[r2SCAN+rVV10, averaged at 300 K] I2OSr2 in Ibam: ⟨mh*⟩ = 1.40 m_e
[r2SCAN, averaged at 300 K] La2O4TeTh in P4/mmm: ⟨mh*⟩ = 0.67 m_e
[r2SCAN, averaged at 300 K] tetragonal O3SrTi: ⟨mh*⟩ = 1.82 m_e
[a calculation of effective masses (r2SCAN on HSE06's structure, without spin-orbit coupling)] Al2Ba2O7Pb2 in P-3m1: ⟨mh*⟩ = 3.07 m_e, electron density-of-states effective mass = 0.89 m_e, electron effective mass in the lightest direction = 0.46 m_e, maximum directional electron effective mass = 0.89 m_e, vertical energy gap from the conduction band edge to the next band up = 1.94 eV, hole density-of-states effective mass = 6.81 m_e
[r2SCAN+rVV10, averaged at 300 K] AuLiMnTe2 in P3m1: ⟨mh*⟩ = 0.71 m_e
[r2SCAN+rVV10, averaged at 300 K] rock-salt AgBr in Fm-3m: ⟨mh*⟩ = 0.66 m_e [measured: hole mass = 0.79 m_e (single crystal, polaron mass; one of two values from band anisotropy, cyclotron resonance)]
[r2SCAN, averaged at 300 K] O3PbS in P21/m: ⟨mh*⟩ = 1.93 m_e
[r2SCAN, averaged at 300 K] 1T-GeI2: ⟨mh*⟩ = 1.13 m_e